Computed values

crystal & space group & method & resistivity–mean free path product [10⁻¹⁶ Ω m²] & resistivity × electron MFP, best axis [10⁻¹⁶ Ω m²] & resistivity–mean free path product along the least favorable axis [10⁻¹⁶ Ω m²] & transport spin polarization (negative if minority spins dominate) [%] \\
\hline
LuZr$_{2}$N$_{3}$ & Immm, no. 71 & r2SCAN & 10.2 & 9.2 & 12.5 & 0.00 \\
LiAg$_{2}$Al & Fm$\bar{3}$m, no. 225 & r2SCAN+rVV10 & 8.7 & 8.7 & 8.7 & 0.00 \\
Bi$_{4}$SeS$_{2}$ & R$\bar{3}$m, no. 166 & r2SCAN+D4 & 124.3 & 94.8 & 330.5 & 0.00 \\
VCu$_{2}$ & P4/nmm, no. 129 & r2SCAN & 10.1 & 8.1 & 19.8 & 0.00 \\